Q: What does r2SCAN+rVV10 give for a loss peak (mostly the O-H stretch of weakly hydrogen-bonded OH bonded to Si) in the infrared difference spectrum (after less before, reacting groups only, field normal to the surface, 20 cm-1 line width) of the step O-H* + SiH3(NiPr2) → O-SiH3* + HNiPr2 on α-cristobalite SiO2(101) with 4.9 single silanols per nm² (1.6 nm² cell) (remark: not checked against measurements; the product may have lower forms)?
A: The per-cell reduction in infrared intensity I_IR, from peak height as a single-line equivalent is 18 km/mol.

Task: estimate the HISS result for interstitial Rh in alpha-Al2O3 (R-3c) (net spin 0 μB at charge +3 and 1 μB at charge +2, in a metastable form at charge +2) (remark: such values missed their lab check).
Answer: full width at half maximum of the emission band at 0 K for electron capture at charge +3 0.89 eV and PL FWHM (0 K, hole capture, initial charge +2) 0.82 eV